Simulation summary

Task: estimate the r²SCAN with a full core hole result for an O atom (neighbours In at 2.08 Å (which has 5 O), In at 2.15 Å (6 O), In at 2.19 Å (6 O), In at 2.23 Å (6 O)) in amorphous In-Zn oxide (In:Zn = 2:1) (defect-free, quenched sample 4, 1 eV broadening, energy scale calibrated to ZnO's measured peak) (remark: such values missed their lab check; a learned potential made the glass).
Answer: O K-edge absorption threshold (taken at a cross-section of 0.25 Mb) 531.91 eV, absorption-weighted mean photon energy ⟨E⟩ at the O K edge from 528 to 548 eV 538.45 eV, X-ray absorption peak energy E_p (O K edge, 1st of 2 peaks) 533.8 eV and O K-edge absorption peak energy (2nd of 2 peaks) 538.0 eV